Formula  Space group  Functional  Result
V2MoO7  Pa-3  DFT (r2SCAN)  incompressibility 82 GPa
alpha-calcium(111)  -  DFT (r2SCAN)  surface energy σ 0.5 J/m²
Fe2Mn2Sr6O13  P4/mmm, No. 123  DFT (r2SCAN)  net magnetization 0.0 μB per atom
WLuN3  C2/c, No. 15  DFT-LDA  incompressibility 79 GPa
LiAlSiTeSe3  P1  r²SCAN+rVV10  incompressibility 31 GPa
HfPtO4  Cmmm, No. 65  DFT (r2SCAN)  G-modulus 93 GPa; Young modulus 248 GPa
HfY2CaTe6  C2/m, No. 12  hybrid DFT (HSE06)  computed minimum direct band gap 2.09 eV; computed E_g (with SOC) 1.05 eV
Pd2BaSe3  P2_12_12_1, No. 19  DFT (r2SCAN)  mass per unit volume 6.05 g cm⁻³; cohesive energy E_c 3.98 eV atom⁻¹